Calculated properties

With RPBE on rescaled r2SCAN geometries, we obtain for C trapped at a vacancy in Ag [Fm-3m] (remark: not checked against measurements; a site further from the vacancy may bind it more) a log10 of the vacancy-to-host-atom ratio at which half of the carbon is trapped at 100 °C of -1.7, a log10 of the vacancy-to-host-atom ratio at which half of the carbon is trapped at 400 °C of -1.4 and a log10 of the vacancy-to-host-atom ratio at which half of the carbon is trapped at 800 °C of -1.2. With RPBE on rescaled r2SCAN geometries, we obtain for C trapped at a vacancy of Mo in MoP [P-6m2] (remark: not checked against measurements) a log10 of the vacancy-to-host-atom ratio at which half of the carbon is trapped at 100 °C of -21.5, a log10 of the vacancy-to-host-atom ratio at which half of the carbon is trapped at 400 °C of -12.0 and a log10 of the vacancy-to-host-atom ratio at which half of the carbon is trapped at 800 °C of -7.6. With PBEsol on rescaled r2SCAN geometries, we obtain for C bound to the N vacancy in hafnium(III) nitride [Fm-3m] (remark: not checked against measurements) a log10 of the vacancy-to-host-atom ratio at which half of the carbon is trapped at 100 °C of -84.7, a log10 of the vacancy-to-host-atom ratio at which half of the carbon is trapped at 400 °C of -46.7 and a log10 of the vacancy-to-host-atom ratio at which half of the carbon is trapped at 800 °C of -29.0.